Simulation summary

At the r²SCAN, for the best-conducting or the mean polarisation level, BaMg2Al2 (I4/mmm) (remark: above a zero of ε1 at 2.35 eV that is too damped to count) shows an energy of the lowest plasmon for the best-conducting or the mean polarisation of 10.54 eV.